| compound | symmetry | system | theory | remark | result |
|---|---|---|---|---|---|
| MoSeTe | - | 2D form, two layers, turned 180°, Se over Te | DFT-HSE06 | doubtful | electron affinity 3.30 eV |
| PdCo<sub>4</sub> | C2/m | - | DFT-PBEsol | - | computed energy band gap 0.00 eV |
| HfZrNb2Se8 | P2/m | - | r2SCAN+D3(BJ) | - | density 6.433 g cm⁻³; average nearest-neighbor distance ⟨d<sub>NN</sub>⟩ 2.620 Å; a 6.285 Å; lattice constant b 3.607 Å; cell parameter along the c axis 12.38 Å; conventional unit cell angle β 90.16 deg |
| MnBi<sub>2</sub>Te<sub>4</sub> | - | 2D form | PBE+rVV10L+U | - | valence band maximum below the vacuum level 4.89 eV |
| YScAlInN<sub>4</sub> | Cm | 1 + 1 superlattice | DFT-PBE | - | formation energy from the elements -0.99 eV atom⁻¹ |
| SnSe<sub>2</sub> | - | 2D form | r2SCAN+D3(BJ) | - | valence band maximum below the vacuum level 6.33 eV |
| PdPtGeSi | Pmc2<sub>1</sub> | 1 + 1 superlattice | DFT-PBE | - | density of states within about 0.4 eV of the Fermi energy 0.268 states/eV per atom |
| WRe<sub>3</sub> | P-6m2 | - | WC | - | density of states within about 0.4 eV of the Fermi energy 0.965 states/eV per atom |
| Sc<sub>2</sub>InN<sub>3</sub> | Immm | - | WC | - | electron effective mass 0.40 mₑ |
| Zn3SSeTe | Cm, No. 8 | - | DFT-PBE | - | mean bond length at the Zn site for 4-fold coordination 2.510 Å |
| MgGeAs2 | I-42d | - | MACE-MPA-0 (machine-learned potential) | - | volume per atom 25.6 A^3/atom |
| Co<sub>2</sub>GeSi | Pmn2<sub>1</sub> | - | rSCAN | - | magnetic moment per atom 0.26 μ_B/atom |